Simulation summary

At the r²SCAN ΔSCF on r²SCAN+rVV10 geometries level, a surface Mo atom (bonded to 2 O and 10 Mo, and to Ru of the adsorbate; 1.1 Å below the adsorbate-free surface's top heavy atom) beside intact adsorbed (benzene)(1,3-cyclohexadiene)ruthenium on Mo(110) slab with a p(2×1) array of O adatoms in threefold-coordinated hollows (½ monolayer) (areal coverage of 0.89 per square nanometer) (remark: its lab check passed, but had no case like this; partly dissociated, with a bond stretched by over 18%; at best metastable, as a reacted form is lower) shows a core-level Mo 3d5/2 binding energy (from the Fermi level, calibrated to one measured line) of 228.16 eV, a core-level Mo 3d5/2 binding-energy shift (relative to the substrate's own line) of 0.27 eV, an initial-state part of the Mo 3d5/2 shift (relative to the substrate's own line) of 0.26 eV and a final-state (screening) part of the Mo 3d5/2 shift (relative to the substrate's own line) of 0.01 eV.